Calculated properties

rhombohedral Lu₆UO₁₂ by r2SCAN -> G 63 GPa, Young's modulus of elasticity 166 GPa
Ba₄Nb₂O₉ in #176 by r2SCAN -> theoretical density 5.49 g/cm³, cohesive energy Ec 6.25 eV/atom